H_i near the a-Al2O3/a-SiO2 interface (2.6 Å deep in the amorphous Al2O3 measured from interface #1, number of bonds: 1 to O for charge +1 e, 2 to Al for charge -1 e) was studied in r²SCAN (remark: one site in one model; its depth differs with its charge; the same calculation in HSE06 missed its lab check), where its transition level above valence band of amorphous Al2O3 (+1/-1) equals 2.72 eV.